| Formula | Space group | System | Functional | Remark | Result |
|---|---|---|---|---|---|
| α-cristobalite SiO₂(101) surface with 4.9 single silanol groups per nm² | - | C atom (in C6H17N2OZr; bonded to 3 H and N; C-N 1.45 Å) of the adsorbed product of the step O-Zr(NEtMe)3* + H2O → O-Zr(NEtMe)2(OH)* + HNEtMe (earlier: Zr(NEtMe)4 binds at O-H and loses NEtMe as HNEtMe), at a coverage of 0.61/nm² | HSE06 ΔSCF on r²SCAN+rVV10 geometries | not checked against measurements; the product may have lower forms | core-level C 1s binding-energy shift (relative to C bonded to 3 H and N in gaseous Zr(NEtMe)4, a mean over 4 such atoms) 0.35 eV |
| gaseous GaMe2 | - | name: dimethylgallium | binary-encounter-Bethe (BEB) theory on G0W0 levels//ωB97X-D3(BJ) | this method missed its lab check | peak total electron-impact ionization cross section 10.3 Å² |
| a 5-atom Mg cluster on bare TiN(100) | - | unreacted with the surface | RPBE | the same calculation in r2SCAN+rVV10 missed its lab check; a larger cell may hold a lower, longer shape; the flat form may be barely stable, or a saddle | energy of the heaped or upright form less the flat-lying form 0.08 eV |
| Ni replacing Ru at the Σ7 (321) symmetric tilt boundary about [1̄11] in CsCl-type RuAl | - | areal solute density 1/1.00 nm⁻² | r2SCAN | not checked against measurements | segregation energy from a substitutional site in bulk RuAl (negative if bound) (most stable site) -0.52 eV |
| Ru | P6₃/mmc | ordered alloy with V on 1 of 16 Ru sites, cell formula Ru₁₅V, SG P6̄m2, charge 0, tensile axis [0001], other σij = 0 | PBEsol | - | true tensile stress (at 11.2% tensile strain) 44.3 GPa; true tensile stress (at 12.5% tensile strain) 43.6 GPa; true tensile stress (at 13.8% tensile strain) 43.1 GPa; true tensile stress (at 15% tensile strain) 41.9 GPa |
| gas-phase protolysis Cu(dmap)2 + HI → Cu(dmap)I + Hdmap | - | Hdmap: 1-dimethylamino-2-propanol, dmap: 1-dimethylamino-2-propoxide | PBE0-D3(BJ)//ωB97X-D3(BJ) | the same calculation in ωB97M-V missed its lab check on transition metals' reaction enthalpies | reaction enthalpy at 298 K -41.6 kJ/mol |
| non-crystalline In–Ga–Zn oxide with [In]:[Ga]:[Zn] = 3:1:2 | - | Zn atom (neighbours O at 1.91, 2.01 and 2.05 Å; H at 1.67 Å; nearest metal Zn at 2.66 Å; 1.67 Å from the defect) at an O vacancy with one H 4.0 Å away (charge -1; as H on metal; the missing O was bonded to 2 In and 2 Zn; the metals nearest to the vacant site are In at 1.3 Å, In at 1.7 Å, In at 2.8 Å, Zn at 3.8 Å and Ga at 3.8 Å) | r2SCAN | not checked against measurements; a learned potential made the glass; metals trap two of the electrons, and in HSE06 such forms are almost never as stable as charge +1; without the cell's charged background, about 0.2 eV higher per unit of positive charge; with the core hole its sign may differ | initial-state Zn 1s binding-energy shift (relative to its element's mean in the defect-free film) 0.54 eV; initial-state Zn 1s binding-energy shift (relative to the same atom without the defect) 0.42 eV |
| non-crystalline In–Ga–Zn oxide with [In]:[Ga]:[Zn] = 1:1:2 | - | In atom (bonded to 6 O; 3.53 Å from the defect) at an O vacancy with one H 2.1 Å away (charge -1; as H on metal; the missing O was bonded to 2 Ga and 1 Zn; the metals nearest to the vacant site are Ga at 1.4 Å, Ga at 1.4 Å, Zn at 2.1 Å, In at 3.1 Å and Zn at 3.1 Å) | HSE06 on r²SCAN geometries | such values missed their lab check, which had only other elements; a learned potential made the glass; metals trap two of the electrons, and in HSE06 such forms are almost never as stable as charge +1 | quadrupole coupling C_Q of ¹¹⁵In 196 MHz |
| cubic CdTe | - | point defect Ru_Cd | DD-RSH-CAM | - | distance from the Ru atom to its nearest neighbour, Te (charge -1) 2.73 Å; displacement of the Ru atom from the lattice site (charge -1) 0.06 Å |
| Rh | Fm-3m | free-standing 1.21 nm thick (110) film, 9 atomic layers, with 9.8 F atoms/nm² adsorbed in an ordered layer on the top face, 300 K, current along [001] | r2SCAN | not checked against measurements; magnetic here, unlike the bulk, perhaps spuriously; functionals differ widely on its moments | ballistic conductance per width (Fermi level shifted by -0.2 eV) 16.7 G₀/nm; ballistic conductance per width (Fermi level shifted by -0.1 eV) 15.4 G₀/nm; ballistic conductance per width (Fermi level shifted by +0.1 eV) 18.2 G₀/nm; ballistic conductance per width (Fermi level shifted by +0.2 eV) 18.5 G₀/nm |
| zinc indium gallium oxide (ZnInGaO₄) | R3m | point defect As_O, ordered model, O site with 1 Ga and 3 Zn neighbors, q = -1, defect density 1e20 cm⁻³, without phonon-carrier scattering | HSE06 (partly with r²SCAN force constants) + T-matrix and Boltzmann transport | the same calculation in r2SCAN missed its lab check on dopants that give free carriers; the defect's scattering is probably a little low; the change in the bonds probably reaches beyond the atoms calculated; the real, disordered material conducts heat much less well | mean phonon-defect scattering rate (0.5 THz) 0.037 ns⁻¹; mean phonon-defect scattering rate (1 THz) 0.85 ns⁻¹; mean phonon-defect scattering rate (1.5 THz) 11 ns⁻¹; mean phonon-defect scattering rate (2 THz) 150 ns⁻¹; mean phonon-defect scattering rate (3 THz) 75 ns⁻¹; mean phonon-defect scattering rate (4 THz) 96 ns⁻¹ |
| reactant complex of the gas-phase reaction MoO2(acac)2 + C6H5OH → MoO(OC6H5)(acac)2(OH) | - | singlet; second reactant: a molecular model of a phenolic hydroxyl; surface modeled: an oxidised carbon mask, or a resist; acac: acetylacetonate | PBE0-D3(BJ)//ωB97X-D3(BJ) | not checked against measurements | enthalpy at 298 K relative to the separated reactants -52.8 kJ/mol |